Simulation summary

Q: What does DFT-LDA give for Ni₅Rh₂Ir (I4/mmm, No. 139)?
A: The density of states within about 0.4 eV of the Fermi level is 1.731 states/eV per atom, the spin polarisation near the Fermi level is -18.74 % and the largest spin moment on one atom is 0.712 μB.

Task: estimate the r2SCAN meta-GGA result for the point defect Hg_{Al} (site 4 of 6) in Al₆Ni₄PtIr (P1, No. 1) (substitution level 1/18).
Answer: density of states within about 0.4 eV of the Fermi level 0.375 states/eV per atom

Task: estimate the r2SCAN meta-GGA result for Sn₂Pd₉Hf (P4/mmm, No. 123).
Answer: density of states within about 0.4 eV of the Fermi level 0.227 states/eV per atom

Q: What does r2SCAN meta-GGA give for MoWPt6Cu4 (I4/mmm)?
A: The density of states within about 0.4 eV of the Fermi level is 0.599 states/eV per atom and the energy of mixing from MoPt3Cu2 and WPt3Cu2 in the P4/mmm structure is -1.899 meV/atom.

Task: estimate the HSE12s result for Cu₄Pt₃ (R3, No. 146).
Answer: density of states within about 0.4 eV of the Fermi level 0.419 states/eV per atom

Q: What does r2SCAN+SOC give for the neutral point defect v_{Ti} (site 3 of 5) in V₂Ti₅HfN₄ (Pm, No. 6) (supercell of 36 atoms)?
A: The density of states within about 0.4 eV of the Fermi level is 0.576 states/eV per atom.

Task: estimate the AM05 result for the neutral point defect V_{Ag} in AgRb₂Br₃Cl (Amm2, No. 38) (supercell of 28 atoms).
Answer: density of states within about 0.4 eV of the Fermi level 0.530 states/eV per atom

Task: estimate the GGA-PBEsol result for a neutral K-on-Cs antisite in Cs2KCdF6 (C2/m) (30-atom cell).
Answer: density of states within about 0.4 eV of the Fermi level 0.601 states/eV per atom